Simulation summary

monoclinic ZrWMo2N4 (space group P2/m, #10), -1.5% uniaxial strain parallel to [010] / PET-MAD-S 1.6 (machine-learned potential) / energy relative to the unstrained cell: 2.752 meV/atom / uniaxial stress, positive in tension: -5.473 GPa
monoclinic Pb3CdSe4 (space group C2/m, #12), -1.5% (100) biaxial strain / GFN1-xTB (tight binding) / volume: 25 Å³/atom
orthorhombic Au3TaS2Te2 (space group Cmm2, #35), -1.6% (010) biaxial strain / HSE06@PBE / computed band gap: 1.4 eV
WMo2ReS8 (space group P3m1), +3.6% biaxial strain in the (0001) plane / PBE+D3(BJ) / lattice constant a: 3.262 Å / lattice constant c: 23.69 Å / density: 6.226 g/cm³ / mean distance to the nearest neighbour: 2.417 Å / shortest distance from Mo to its first shell of neighbours: 2.424 Å / longest distance from Mo to its first shell of neighbours: 2.425 Å
monoclinic Zr4GeBi7 (space group Pm, #6) / PBEsol / formation energy: -0.4 eV/atom
2H-silicon carbide / LDA / energy relative to the R3m structure: 5.19 meV/atom
orthorhombic CdAs (space group Pbca, #61), +1.6% (001) biaxial strain / PET-OMAD-S (machine-learned potential) / volume: 24 Å³/atom
rhombohedral Y3LuO6 (space group R3, #146), +2.4% (0001) biaxial strain / PBE (remark: doubtful) / energy relative to the unstrained cell: 14.85 meV/atom